Simulation summary

crystal; case; method; remark; change in the interfacial barrier EC − EF on ferroelectric switching (P away from minus toward the electrode) [eV]
shorted MIM capacitor with a wurtzite Al0.67Sc0.33N(0001) dielectric and Al(001) electrodes; MFM stack with abrupt interfaces, single-domain FE of 8 cation layers, lower-fraction cation in ordered zigzag chains, FCC aluminum strained to the FE lattice; RPBE on r2SCAN+rVV10 geometries; "the same calculation in r2SCAN+rVV10 missed its lab check; an electrode reconstructed; includes any change in the interface's bonding"; -0.58